First-principles data

We ran PET-OMat-S (machine-learned potential) on a neutral Te vacancy in InAlCTe (R3m) (28-atom cell, from the pure elements) and found that its defect formation energy is -1.08 eV.
When a neutral Zn vacancy (V_Zn) in rhombohedral K4ZnP2 (R-3m) (28 atoms per supercell, pure elements as reference) is calculated with PBE, the defect formation energy is 2.84 eV.
When a neutral Th vacancy in YTh3 (Pm-3m) (32-atom cell, Th-rich) is calculated with r2SCAN, the defect formation energy is 1.96 eV.
We ran PBE on the point defect H$_\text{i}^{0}$ in spinel In$_{2}$CdO$_{4}$ (Fd-3m) (28-atom cell, from the pure elements) and found that its defect formation energy is 0.52 eV.
When the point defect As$_\text{Bi}^{0}$ (site 2 of 7) in Bi$_{7}$AsSe$_{4}$ (P3m1) (36-atom cell, from the pure elements) is calculated with r2SCAN (remark: doubtful: it includes the strain energy of another functional's geometry), the defect formation energy is 0.10 eV.
We ran PBE on the point defect V$_\text{Si}^{0}$ (site 3 of 6) in MoSi$_{3}$C$_{4}$ (Cm) (32-atom cell, from the pure elements) and found that its defect formation energy is 5.05 eV.
We ran r2SCAN on the point defect Se$_\text{i}^{0}$ in Sn$_{2}$HfSe$_{6}$ (C2/m) (27-atom cell, from the pure elements) (remark: doubtful: it includes the strain energy of another functional's geometry) and found that its defect formation energy is 1.57 eV.
When the point defect V$_\text{Ge}^{0}$ in NiRuGeSi (P2$_{1}$) (32-atom cell, from the pure elements) is calculated with r2SCAN, the defect formation energy is 1.82 eV.
When a neutral Ga interstitial in GaCCl (P-3m1) (24-atom cell, from the pure elements) is calculated with LDA (remark: doubtful: it includes the strain energy of another functional's geometry), the defect formation energy is 0.58 eV.
We ran PET-OMAD-S (machine-learned potential) on the point defect Ge$_\text{Bi}^{0}$ (site 1 of 2) in GeBi$_{2}$Sb$_{2}$Te$_{7}$ (P3m1) (36-atom cell, from the pure elements) (remark: doubtful: it includes the strain energy of another functional's geometry) and found that its defect formation energy is 0.70 eV.
When the point defect V$_\text{C}^{0}$ (site 3 of 3) in Ti$_{8}$C$_{5}$ (R-3m) (26-atom cell, Ti-rich) is calculated with PBE, the defect formation energy is -0.07 eV.
When the point defect V$_\text{C}^{0}$ in HfTi$_{2}$CN$_{2}$ (P-3m1) (24-atom cell, from the pure elements) is calculated with optB88-vdW, the defect formation energy is 1.77 eV.
We ran r2SCAN on the point defect N$_\text{P}^{0}$ in Ga$_{4}$PN$_{3}$ (P-43m) (64-atom cell, from the pure elements) and found that its defect formation energy is -1.59 eV.
We ran MACE-MPA-0 (machine-learned potential) on a neutral W antisite on the Nb site (W_Nb) in hexagonal NbWTe4 (P-6m2) (24 atoms per supercell, pure elements as reference) (remark: doubtful: it includes the strain energy of another functional's geometry) and found that its defect formation energy is 1.37 eV.
We ran PBE on the point defect Ba$_\text{i}^{0}$ in HfBa$_{2}$O$_{4}$ (I4/mmm) (35-atom cell, from the pure elements) (remark: doubtful) and found that its defect formation energy is 5.79 eV.
When a neutral Co vacancy in CoNiSi4 (R-3m) (24-atom cell, from the pure elements) is calculated with LDA (remark: doubtful: it includes the strain energy of another functional's geometry), the defect formation energy is 3.39 eV.
We ran MACE-MPA-0 (machine-learned potential) on the point defect Li$_\text{Nb}^{0}$ in ferroelectric NbLiO$_{3}$ (40-atom cell, from the pure elements) and found that its defect formation energy is 10.83 eV.
We ran PBE on the point defect N$_\text{i}^{0}$ in MAX-phase GaMo$_{2}$C (32-atom cell, from the pure elements) (remark: doubtful: it includes the strain energy of another functional's geometry) and found that its defect formation energy is 0.63 eV.
We ran r2SCAN on the point defect V$_\text{Mg}^{0}$ in ZnMgO$_{2}$ (P-4m2) (32-atom cell, from the pure elements) and found that its defect formation energy is 8.91 eV.
When the point defect In$_\text{As}^{0}$ in AlInAsSb (R3m) (28-atom cell, from the pure elements) is calculated with PW91 (remark: doubtful: it includes the strain energy of another functional's geometry), the defect formation energy is 0.96 eV.
We ran SevenNet-0+D3(BJ) (machine-learned potential) on the point defect V$_\text{O}^{0}$ (site 5 of 5) in Y$_{2}$La$_{4}$O$_{9}$ (P-1) (30-atom cell, from the pure elements) and found that its defect formation energy is 6.37 eV.
We ran PBEsol on the point defect C$_\text{N}^{0}$ (next to 6 Hf) in Hf$_{2}$CrCN$_{2}$ (P3m1) (24-atom cell, from the pure elements) and found that its defect formation energy is 1.85 eV.
When the point defect V$_\text{In}^{0}$ in GaInSc$_{2}$O$_{6}$ (R3) (40-atom cell, from the pure elements) is calculated with PBEsol, the defect formation energy is 8.29 eV.
When the point defect V$_\text{O}^{0}$ in alpha-Ga$_{2}$O$_{3}$ (R-3c) (40-atom cell, Ga-rich) is calculated with PBEsol, the defect formation energy is 1.58 eV.
We ran PBEsol on a neutral As vacancy in In2AsP (P-4m2) (32-atom cell, from the pure elements) and found that its defect formation energy is 2.41 eV.
We ran PBE on a neutral Ge vacancy (next to 4 Ge) in PbGe3 (P-4m2) (32-atom cell, Ge-rich) and found that its defect formation energy is 1.46 eV.
We ran MACE-MPA-0 (machine-learned potential) on the point defect Si$_\text{Hf}^{0}$ (site 1 of 2) in ZrHf$_{2}$Si$_{3}$N$_{8}$ (P1) (28-atom cell, from the pure elements) and found that its defect formation energy is 2.25 eV.
We ran PBEsol on the point defect V$_\text{H}^{0}$ in NiMgH$_{2}$ (P4/mmm) (under +1% of biaxial strain in the (001) plane (on the ordered crystal's own axes), 32-atom cell, from the pure elements) and found that its defect formation energy is 0.28 eV.
We ran LDA on the point defect V$_\text{Si}^{0}$ (site 1 of 9) in GeSi$_{9}$ (R3m) (30-atom cell, Ge-rich) (remark: doubtful: it includes the strain energy of another functional's geometry) and found that its defect formation energy is 3.71 eV.
We ran MACE-MPA-0 (machine-learned potential) on the point defect Si$_\text{Sn}^{0}$ in Sn$_{2}$GeSi$_{5}$ (Cmm2) (32-atom cell, from the pure elements) and found that its defect formation energy is -0.19 eV.
We ran MACE-MPA-0 (machine-learned potential) on the point defect V$_\text{O}^{0}$ in RuO$_{2}$ (P4$_{2}$/mnm) (24-atom cell, Ru-rich) and found that its defect formation energy is 1.67 eV.
We ran PBE on the point defect Ga$_\text{N}^{0}$ (site 1 of 3) in Al$_{5}$GaN$_{6}$ (P31m) (36-atom cell, from the pure elements) and found that its defect formation energy is 9.78 eV.